Within PBEsol with a finer k-mesh on r²SCAN+rVV10 geometries, a short-circuited Rh(001)/Hf0.5Zr0.5O2(001)/Rh(001) capacitor with the film in the ferroelectric Pca2_1 phase (8-cation-plane slab with ordered cations, fcc Rh epitaxially strained to the slab, atomically abrupt contacts, no domain walls, zero of polarization at cubic fluorite) (remark: the same calculation in HSE06 missed its lab check; the electrode is strained by up to 6.2%; an electrode reconstructed) is found to have a hole Schottky barrier height with polarization pointing toward the interface of 1.54 eV.
Within TASK on r²SCAN+rVV10 geometries, an orthorhombic (Pca2_1) Hf0.5Zr0.5O2(001) ferroelectric capacitor with Pt(110) electrodes at zero bias (8-cation-plane slab with ordered cations, fcc Pt epitaxially strained to the slab, atomically abrupt contacts, no domain walls, zero of polarization at cubic fluorite) (remark: the same calculation in HSE06 missed its lab check; the electrode is strained by up to 5.7%; an electrode reconstructed) is found to have a hole Schottky barrier height with polarization pointing toward the interface of 1.54 eV.
the MoN/o-Hf0.5Zr0.5O2/MoN stack in short circuit ((001)-oriented Pca2_1 film, N-terminated (0001) electrodes) (8 cation layers thick, ordered alloy, NiAs-type MoN strained to match the film, abrupt interfaces, single domain, polarization relative to cubic fluorite) was studied in self-consistent HSE06 on r²SCAN+rVV10 geometries (remark: the same calculation in HSE06 missed its lab check; the electrode is strained by up to 8.1%; an electrode reconstructed; a hybrid is unreliable in the metal), where its hole Schottky barrier height with polarization pointing toward the interface equals 2.07 eV.